First-principles data

At the GGA-PBEsol level, LiBa2RuO6 (space group Fm-3m) shows a bulk modulus of 97 GPa. At the MACE-MPA-0 (machine-learned potential) level, Sr2CaInO (space group P4/mmm) shows a shear modulus (Hill average) of 28.74 GPa, a Young's modulus (Hill average) of 70.32 GPa, an elastic constant C11 of 68.16 GPa, an elastic constant C12 of 24.35 GPa, an elastic constant C13 of 32.66 GPa and an elastic constant C33 of 66.26 GPa. As measured, BiSCl (Pnma) has a density of 6.04 g/cm³ (298 K, X-ray). According to HSE06+D3, BiSCl (space group P2_1/m) has a density of 5.253 g/cm³, a mean distance to the nearest neighbour of 2.701 Å, a lattice constant a of 5.959 Å, a lattice constant b of 4.049 Å, a lattice constant c of 7.246 Å and a β of the conventional cell of 90.68 °. According to LDA, Pd3Te2 (space group R32) has a density of states within about 0.2 eV of the Fermi level of 0.319 states/eV per atom. At the r²SCAN level, Li2Ga2S2TeSe (space group C2) shows a hole mass (harmonic mean over directions) of 0.525 m_e, a highest zone-centre vibration of the computed cell of 344.5 cm⁻¹ and an energy of mixing from LiGaSTe and LiGaSSe in the I212121 structure of 3.514 meV/atom. According to TM, BaVNiAs2 (space group I-4m2) has a net magnetic moment of 0.21 μB/atom. According to LDA, Sc3GeTe2 (space group P-3m1) has a calculated band gap of 0.00 eV. According to GGA-PBEsol, LiRhSe2 (space group R-3m) has a lowest optical phonon at the zone centre (negative if imaginary) of 133.7 cm⁻¹, an onset of strong absorption (10 per μm) of 1.031 eV, a reflectance at 589 nm of 45.97 %, a refractive index at 589 nm of 3.765, an extinction coefficient at 589 nm of 2.273 and a refractive index at 193 nm of 1.865. When YH2 (Fm-3m) is measured, the formation enthalpy is -228 kJ/mol. At the WC level, δ-YH2 (space group Fm-3m) shows a formation energy of -0.79 eV/atom. At the r²SCAN level, D022 VPt3 (ε_biax = +2% in the (100) plane) (remark: without LO-TO splitting) shows a highest zone-center phonon frequency of 180 cm-1. At the PET-OMat-S (machine-learned potential) level, Co2NiCdN (space group P4/mmm) shows a shear modulus (Hill average) of 78.55 GPa, a Young's modulus (Hill average) of 205.2 GPa, an elastic constant C11 of 292.3 GPa, an elastic constant C12 of 113.5 GPa, an elastic constant C13 of 122.5 GPa and an elastic constant C33 of 283.4 GPa. According to r²SCAN0, Sb2O2Se (space group I4/mmm) has a calculated band gap of 1.35 eV. According to HISS, Y2IrSi (space group Amm2) (+1% uniaxial strain along [001]) has a density of states within about 0.2 eV of the Fermi level of 0.428 states/eV per atom, a mean Fermi velocity of 4.104 10⁵ m/s, an energy relative to the unstrained cell of 0.603 meV/atom and a uniaxial stress, positive in tension of 0.857 GPa. According to rSCAN, Ru2Ge (space group P-62m) has a formation energy of 0.04 eV/atom. According to PET-OMat-S (machine-learned potential), LaAlTa2O8 (space group Imm2) has a bulk modulus of 145 GPa. At the PET-OMat-S (machine-learned potential) level, AgCr4NiSe8 (space group F-43m) shows a lowest optical phonon at the zone centre (negative if imaginary) of 83.53 cm⁻¹. At the HSE06 level, BeHg3Te4 (space group I-42m) shows a calculated smallest direct gap of 0.792 eV. According to r²SCAN0, AlVO4 (space group Cmcm) has a calculated band gap of 5.73 eV. According to LDA, MgAgSn2 (space group P4/mmm) (remark: doubtful: it includes the strain energy of another functional's geometry) has a formation energy of -0.05 eV/atom. At the OFR2 level, Be3CdZn2Te6 (space group P3m1) shows a formation energy of -0.41 eV/atom. According to r²SCAN, chalcopyrite MgSiP2 (space group I-42d) has a bulk modulus of 80 GPa. At the r²SCAN+D3(BJ)-ATM level, ordered Cd0.8Hg0.2Te (space group R3m) (remark: doubtful: it includes the strain energy of another functional's geometry) shows a formation energy of -0.46 eV/atom. At the HSE06 level, B3PAsSb (space group P3m1) (-2.25% biaxial strain in the (0001) plane, other dimensions held) shows a calculated band gap of 0.85 eV. At the GGA-PBEsol level, Nb3CrC4 (space group Pm-3m) shows a density of states within about 0.2 eV of the Fermi level of 0.359 states/eV per atom, a spin polarisation near the Fermi level of 3.35 % and a largest spin moment on one atom of 2.011 μB.